Computed values

Task: estimate the vdW-DF2 result for NiCp2 adsorbed on bare cubic TaN(100), distorted (molecularly adsorbed at 0.65 per nm²) (remark: the same calculation in r2SCAN+rVV10 missed its lab check; partly dissociated, with a bond stretched by over 18%; the thin slab distorts; the surface is metastable, as it has a lower form).
Answer: adsorption energy E_ads (negative = exothermic) -2.53 eV